Within PBEsol on r²SCAN+rVV10 geometries, a shorted metal-ferroelectric-metal structure of Pca2_1 ZrO₂(001) with Ti-terminated TiN(111) as top and bottom electrodes (8 cation planes thick, rock-salt TiN strained to fit the film, abrupt single-domain model, polarization counted from cubic fluorite, with 1/2 N added for each outermost cation at its top interface, polarized away from the top interface) (remark: not checked against measurements; includes any change in the interface's reconstruction) is found to have a formation energy with respect to the stoichiometric interface and N₂ at 0 K, without corrections of -3.44 eV per N added. Within HSE06, Sn on Se's site in Ge4Se3S [P-1] (an ordered alloy, on the 2i site with 3 Ge neighbours at a mean 2.57 Å) is found to have a (+4/+2) CTL above the VBM of 0.31 eV, a (+4/+2) CTL below the CBM of 1.16 eV, a (+2/0) CTL above the VBM of 0.33 eV and a (+2/0) CTL below the CBM of 1.14 eV.